Computed values

compound, case, functional, remark, stable charge state at the VBM of amorphous Al2O3 [e], "q(EF = E_CBM), a-Al2O3 [e]"
"O vacancy with extra H and F, near the a-Al2O3/a-SiO2 interface", 0.6 Å into the amorphous Al2O3 from interface 1, r²SCAN, one site in one model; shallow levels aren't counted; includes a wider rearrangement of the stack, 2, 0.00